Calculated properties

Zr5TiSn2 (I4/mmm), +3% shear, axes [001] and [110] by DFT-r2SCAN -> mean distance to the nearest neighbour 3.085 Å, shortest distance from Zr to its first shell of neighbours 3.085 Å, longest distance from Zr to its first shell of neighbours 3.179 Å
In2BaCl2Br2 (C2/m) by r2SCAN+rVV10 -> transverse speed of sound in a polycrystal 1.086 km/s, elastic Debye temperature 110.3 K
Ti2CAs (R3m) by SevenNet-0 (machine-learned potential) -> formation energy -0.96 eV per atom
KCsMg2P2 (P4mm) by AM05 -> calculated band gap 1.43 eV